DFT results

We ran PBEsol on magnesium tin nitride (MgSnN2) [#160] and found that its density is 5.048 g/cm³, its mean distance to the nearest neighbour is 2.047 Å, its lattice constant a is 3.405 Å, its lattice constant c is 16.81 Å and its mean distance from the Sn site to its first shell of neighbours is 1.992 Å.
When Cu2AgSn [#225] (+0.75% biaxial strain in the (001) plane) is calculated with r2SCAN, the density is 9.350 g/cm³, the mean distance to the nearest neighbour is 2.733 Å, the shortest distance from Ag to its first shell of neighbours is 2.733 Å, the longest distance from Ag to its first shell of neighbours is 2.733 Å and the strain normal to the (001) plane is -1.215 %.
When Mg4CdSnO6 [#164] is calculated with PBEsol, the density is 5.361 g/cm³, the mean distance to the nearest neighbour is 2.174 Å, the lattice constant a is 3.094 Å, the lattice constant c is 15.86 Å and the mean distance from the Sn site to its 6 nearest neighbours is 2.500 Å.
We ran PBEsol on eta carbide (Fe2C) (spins alternating (001) planes) and found that its density is 7.590 g/cm³ and its mean distance to the nearest neighbour is 1.901 Å. When Fe2C (phase not stated) is measured, the density is 7.16 g/cm³ (X-ray density).
When TaCoW2 [#216] (+1% biaxial strain in the (001) plane) is calculated with PBEsol (remark: not the ground state), the density is 16.73 g/cm³, the mean distance to the nearest neighbour is 2.696 Å, the shortest distance from W to its first shell of neighbours is 2.696 Å, the longest distance from W to its first shell of neighbours is 2.696 Å and the strain normal to the (001) plane is -1.127 %.
When cubic CsPbBr3 [Pm-3m] is calculated with r2SCAN, the density is 4.609 g/cm³, the mean distance to the nearest neighbour is 3.213 Å, the lattice constant a is 5.934 Å and the mean distance from the Pb site to its 6 nearest neighbours is 2.967 Å. Experiment gives it a = 5.874 Å (perovskite, high-temperature form). Experiment gives CsPbBr3 (orthorhombic, Pnma) a density of 4.87 g/cm³ (300 K).
When InGa4N5 [Imm2] is calculated with PBE, the density is 6.139 g/cm³, the mean distance to the nearest neighbour is 1.985 Å, the lattice constant a is 3.278 Å, the lattice constant b is 16.47 Å, the lattice constant c is 4.647 Å and the mean distance from the N site to its 4 nearest neighbours is 2.015 Å.
We ran PBEsol on PbTe [P63/mmc] and found that its density is 6.699 g/cm³, its mean distance to the nearest neighbour is 3.137 Å, its lattice constant a is 5.433 Å, its lattice constant c is 6.492 Å and its shortest distance from Pb to another atom is 3.137 Å. When PbTe (cubic, Fm-3m) is measured, the density is 8242 kg/m³ (300 K).
When magnesium metastannate (MgSnO3) [#99] is calculated with PBE+D3(BJ), the density is 4.564 g/cm³, the mean distance to the nearest neighbour is 2.013 Å, the lattice constant a is 3.734 Å, the lattice constant c is 4.984 Å and the mean distance from the Sn site to its 5 nearest neighbours is 2.027 Å.
We ran PBE on ordered Hf0.25Zr0.75Se2 [#25] and found that its density is 6.203 g/cm³, its mean distance to the nearest neighbour is 2.689 Å, its lattice constant a is 4.640 Å, its lattice constant b is 9.284 Å, its lattice constant c is 6.736 Å and its mean distance from the Se site to its 2 nearest neighbours is 2.692 Å.
When ordered PbGe2.5Si2.5 [#6] is calculated with PBEsol, the density is 5.268 g/cm³, the mean distance to the nearest neighbour is 2.436 Å, the lattice constant a is 7.038 Å, the lattice constant b is 4.092 Å, the lattice constant c is 10.05 Å and the β of the conventional cell is 90.13 °.
We ran PBEsol on Pb2SnTiO6 [#99] and found that its density is 8.541 g/cm³, its mean distance to the nearest neighbour is 2.047 Å, its lattice constant a is 5.615 Å, its lattice constant c is 4.175 Å and its shortest distance from Pb to another atom is 2.534 Å.